Task: estimate the rev-vdW-DF2//PBE0-D3(BJ) result for the gas-phase reaction Al(iPr-amd)I2 → Al(CH3)I2 + CH3CH(CH3)NCNCH(CH3)CH3 (iPr-amd: N,N'-diisopropylacetamidinate) (remark: not checked against measurements).
Answer: molar reaction enthalpy at 298 K 261.2 kJ/mol

Task: estimate the RPBE//rev-vdW-DF2 result for the splitting of AlH(CH3)Br* into AlHBr* and CH3* on the Al3Ti(110) surface with aluminum as the outermost layer (remark: the saddle is mainly another motion than the bond's breaking).
Answer: activation barrier relative to the adsorbed reactant 0.55 eV and TS energy vs. gas-phase reactant -0.61 eV

Task: estimate the DFT-HSE06 result for the P21/c monoclinic phase of Hf0.5Zr0.5O2 with La dopants on 3.12% of cation sites and Ta co-dopants on 3.12% (fully relaxed, single Hf15Zr15LaTaO64 SQS) (remark: not checked against measurements).
Answer: mean optical dielectric constant 4.41

Task: estimate the B2GP-PLYP-D3(BJ)//ωB97X-D3(BJ) result for the gas-phase dissociative electron attachment e⁻ + TeHEt → TeEt + H⁻ (remark: not checked against measurements).
Answer: thermodynamic threshold (T = 0 K) 2.11 eV

Task: estimate the LAK on r2SCAN geometries result for a Zn atom (bonded to 4 O; 3.24 Å from the defect) at an O vacancy holding one H (charge +1; as H on metal; the missing O was bonded to 1 In, 1 Ga and 1 Zn; nearest metals Zn at 1.9 Å, In at 2.1 Å, Ga at 2.7 Å, Zn at 3.4 Å and Zn at 3.4 Å) in InGaZnO4 in a low-density amorphous state at 5.53 g/cm³ (remark: such values missed their lab check; a learned potential made the glass; includes a lasting rearrangement of the glass).
Answer: ⁶⁷Zn quadrupolar coupling constant C_Q 9.2 MHz

Task: estimate the DFT-HSE06 result for Ge on In's site in bixbyite In2O3 (Ia-3) (on the 8a site with 6 O neighbours at a mean 2.18 Å, with the pure elements as reservoirs) (remark: not checked against measurements).
Answer: E_form (E_F at midgap) -0.91 eV, favoured charge state with the Fermi energy at the middle of the band gap 1 e and defect formation energy of the +1 charge state for E_F at the valence band edge -2.21 eV

Task: estimate the ωB97M-V//r2SCAN+rVV10 result for the reaction O-H* + Hf(NMe2)4 → O-Hf(NMe2)3* + HNMe2 (Hf(NMe2)4 = tetrakis(dimethylamido)hafnium) at a full inhibitor layer of methanethiol (bound by MeSH + OH* → CH3S* + H2O; 3.3 per nm²) on a-HfO2 slab with 6.7 surface OH per nm² (cell footprint 1.19 nm²) (remark: not checked against measurements; from a constrained structure, not a true saddle; one patch of a glass that a learned potential made).
Answer: transition-state level, with the zero of energy at the separated reactants -1.50 eV and ΔE_TS, inhibited minus uninhibited surface, each at its best site 0.63 eV

Q: What does B2GP-PLYP-D3(BJ)//ωB97X-D3(BJ) give for the gas-phase dissociative ionization e⁻ + GeCpMe3 → GeMe3 + Cp⁺ + 2 e⁻ (remark: not checked against measurements)?
A: The thermodynamic threshold (T = 0 K) is 11.06 eV.

Task: estimate the r2SCAN+rVV10 result for the reaction SiH3Cl(g) → SiH2Cl* + H* (dissociative adsorption) at neighbouring atoms of two dimers in one row (bare Ge and bare Ge) on 2×1-reconstructed clean Si(001) (cell cross-section 2.36 nm² parallel to the surface) (remark: a state with two lone dangling bonds may have a lower, spin-polarized form).
Answer: ZPE contribution to the overall reaction energy, from the separated reactants to the product 0.03 eV

Q: What does r2SCAN+rVV10 give for the band of the Si-O stretch of OH bonded to Si (mixed with the motion of the slab's own bonds; the lower in wavenumber of 2 such; one mode per cell) at the reacting site after the step O-H* + SiMe2(NMe2)2 → O-SiMe(NMe2)2* + CH4 on α-cristobalite SiO2(101) with a single-silanol density of 4.9 nm⁻² (cell covering 1.6 square nanometres) (remark: such values missed their lab check in r2SCAN+rVV10; the product may have lower forms)?
A: The harmonic wavenumber is 909 cm-1 and the harmonic frequency with H replaced by D is 911 cm-1.

Q: What does DFT-PBEsol give for phosphorus at the coincidence-lattice interface of rhodium (111) with the tantalum-terminated (0001) face of WC-type TaN (1.00 nm² of interface per solute atom, surface cell ratio 16:13, relative rotation 13.9°, residual TaN strain 1.5% / 1.5%) (remark: the same calculation in r2SCAN missed its lab check; an idealized interface, with no sites tried inside the TaN; the conductor would break within itself first)?
A: The change in ideal work of separation per segregant atom, Rice-Wang thermodynamic model, segregant on the TaN fracture surface (negative if embrittling) is -1.41 eV.

Q: What does r2SCAN+rVV10 with HSE06 band edges give for an interstitial zinc atom (Zn_{i}) in ordered InAs0.25P0.75 (No. 215) (alloy with ordered site occupancies, growth conditions best suited to forming the defect, μ_Zn − μ_Zn(elemental) = 0 eV) (remark: a lower state may be missing; not checked against measurements)?
A: The defect formation energy of the +2 charge state for E_F at the valence band edge is -0.01 eV, the defect formation energy of the +1 charge state for E_F at the valence band edge is 1.04 eV and the E_form (E_F at midgap) is 1.14 eV.

Task: estimate the dielectric-dependent r2SCAN hybrid on r2SCAN geometries result for the perfect 0° (screw) dislocation in zinc telluride (ZnTe) (No. 216) (Burgers vector 1/2⟨110⟩, line along ⟨110⟩, core structure: shuffle set, in the middle of a six-membered ring, dipole array with cores 21 Å apart) (remark: not checked against measurements).
Answer: total dislocation energy per unit length, core plus elastic 0.541 eV/Å

Q: What does optB88-vdW//rev-vdW-DF2 give for an adlayer of atomic Si on Cu(111) (0.9 nm² cell) (remark: lies above a mixture of thinner and denser layers in rev-vdW-DF2)?
A: The average formation energy per adsorbate at a coverage of 4.4 nm⁻², relative to gas-phase SiH4 and H2 is -0.04 eV, the average formation energy per adsorbate at a coverage of 6.7 nm⁻², relative to gas-phase SiH4 and H2 is -0.06 eV, the average formation energy per adsorbate at a coverage of 8.9 nm⁻², relative to gas-phase SiH4 and H2 is -0.15 eV and the average formation energy per adsorbate at a coverage of 11.1 nm⁻², relative to gas-phase SiH4 and H2 is -0.21 eV.

Task: estimate the ωB97M-V/SMD//B3LYP-D4 result for the first transition state in the aqueous cleavage of the Si-O bond of Si(OH)F2-OSiH3 (a cluster model of SiO2) by F⁻ (no further explicit waters, etchant at 1 mol/L, associative path; at this point: Si-F forms and H transfer).
Answer: Si(central)–O(leaving) Wiberg index 0.75, intrinsic atomic orbital partial charge on the central silicon atom 2.04 e, partial charge on the leaving oxygen from intrinsic atomic orbital analysis -1.02 e and Si-F WBO (bond being formed) 0.11

Q: What does HSE06 on r2SCAN geometries give for Br-doped β-Ga2O3 (C2/m, 2.78% of O sites substituted, 1.6×10²¹ cm⁻³) (periodic array of neutral dopants, site beside 3 Ga (1 of them tetrahedral), at the undoped r2SCAN lattice, no spin-orbit coupling) (remark: not checked against measurements; forms that distort the whole host were lower)?
A: The doping-induced shift of the lowest VBM-derived level is -0.226 eV, the spectral weight in the lowest-energy level arising from valence band edge splitting is 28 %, the E_v(doped) − E_v(undoped) for the second-lowest sublevel of the split edge is 0.017 eV, the spectral weight w of the second-lowest-lying state split from the VB edge is 9 %, the shift on doping of the third-lowest level into which the valence band edge splits is 0.192 eV and the spectral weight of the third-lowest level into which the valence band edge splits is 54 %.

Q: What does HSE06 on r2SCAN geometries give for an O atom (neighbours Zn at 1.94 Å (which has 3 O), Zn at 2.01 Å (5 O), Zn at 2.01 Å (4 O), Zn at 2.06 Å (4 O); 2.79 Å from the defect) at an O vacancy (charge +1; the missing O was bonded to 4 Zn; nearest metals Zn at 1.8 Å, Zn at 1.9 Å, Zn at 2.4 Å, Zn at 3.0 Å and Zn at 3.1 Å) in amorphous Ga-Zn oxide (Ga:Zn = 1:5) (remark: not checked against measurements; a learned potential made the glass; this form is never the stable one in HSE06)?
A: The ¹⁷O isotropic hfcc is -41.8 MHz, the ¹⁷O hyperfine principal value (smallest in magnitude) is -32.9 MHz, the ¹⁷O hyperfine principal value (intermediate in magnitude) is -33.3 MHz and the largest-magnitude ¹⁷O A-tensor principal component is -59.3 MHz.

Task: estimate the transition-state theory on ωB97M-V//r2SCAN+rVV10 result for the reaction Mo(CO)6 → Mo(CO)5* + CO on amorphous Si3N4 with 4.3 NH2 and 4.3 NH per nm² (1.16 nm² cell, gas at 10 Pa) (remark: r2SCAN+rVV10 missed its lab check on sticking probabilities; its edge-sharing tetrahedra may be unusually reactive; one patch of a glass that a learned potential made; the slab has a lower form).
Answer: common logarithm of the net per-site reaction rate in s⁻¹ at 150 °C, competition from other reactions ignored -7.9, common logarithm of the net per-site reaction rate in s⁻¹ at 250 °C, competition from other reactions ignored -6.4, common logarithm of the net per-site reaction rate in s⁻¹ at 350 °C, competition from other reactions ignored -5.4 and common logarithm of the net per-site reaction rate in s⁻¹ at 450 °C, competition from other reactions ignored -4.7

Task: estimate the r2SCAN ΔSCF on r2SCAN+rVV10 geometries result for a C atom (in C2H6Ga; bonded to 3 H and Ga; one of 2 alike) of reacted GaMe3 (split into C2H6Ga (on Si) and CH3 (on Si)) on Si(100)-(2×1), with one H on each dimer atom (coverage 0.85 per nm²) (remark: its lab check passed, but had no case like this; other products may be lower).
Answer: C 1s BE (vs. E_vac of the adsorbate-free surface, one-point calibration to experiment) 288.58 eV

Task: estimate the DFT-r2SCAN result for an O atom (bonded to 2 In and 2 Zn; 2.84 Å from the defect) at interstitial H (charge +1; as a hydroxyl; nearest metals Zn at 2.5 Å, Zn at 2.6 Å, In at 2.6 Å, In at 2.6 Å and Zn at 2.8 Å) in amorphous In-Zn-O with In:Zn = 1:2 (remark: such values missed their lab check; a learned potential made the glass).
Answer: ¹⁷O QCC (C_Q) 2.61 MHz and EFG asymmetry parameter η 0.69

Q: What does RPBE//rev-vdW-DF2 give for the conversion of adsorbed CH3C(CH3)N and adsorbed oxygen into adsorbed CH3C(CH2)N and adsorbed OH on W(110)?
A: The ΔE‡ from the separately adsorbed reactants is 1.42 eV.

Q: What does r2SCAN+rVV10 give for single W atom on free-standing graphene with a six-atom vacancy (one ring removed) whose 6 edge atoms are substituted by O (remark: this method missed its lab check)?
A: The binding strength at the deepest site, measured from the isolated atom (positive if bound) is 0.92 eV, the saddle-point energy for passing through, measured from the free-atom limit is 0.08 eV, the relative energy of the deepest site (zero: W atom in its bulk) is 7.44 eV, the saddle-point energy for W permeation through the sheet, relative to bulk W is 8.44 eV, the energy change from an adatom on the pristine sheet to the most stable site is -0.32 eV and the energy relative to an adatom on the pristine sheet at the transition state for passing through is 0.67 eV.

Task: estimate the binary-encounter-Bethe (BEB) theory on Hartree-Fock orbitals with an ωB97M-V threshold result for gaseous Li(OAc) (name: (acetato)lithium) (remark: not checked against measurements).
Answer: total electron impact ionisation cross-section at 100 eV 8.62 Å², total electron impact ionisation cross-section at 200 eV 7.20 Å², total electron impact ionisation cross-section at 500 eV 4.41 Å² and total electron impact ionisation cross-section at 1000 eV 2.72 Å²

Task: estimate the LAK on r2SCAN geometries result for 4H-SiC (P63mc) with Te on 2.08% of the Si sites (1.0×10²¹ cm⁻³) (periodic array of neutral dopants, site beside 4 C (hexagonal), at the undoped r2SCAN lattice, site symmetry 3m, no spin-orbit coupling) (remark: not checked against measurements; another form is close in energy, and other methods may prefer it).
Answer: calculated mean energy of the in-gap dopant band (VBM = 0) 2.02 eV, calculated bottom of the impurity band in the band gap, measured from the valence band maximum 1.76 eV, calculated upper limit of the impurity-induced band of gap states above the valence band maximum (VBM) 2.09 eV, electron filling of the in-gap dopant band 100 %, fraction of the in-gap impurity band localized on Te 33 % and total projected weight of the in-gap impurity states on Te's neighbors 33 %